Crystal & Space group & Case & Method & Surface energy [J/m2] \\
\hline
delafossite CuFeO2 & R-3m & (01-12) surface & r2SCAN+U & 0.77 \\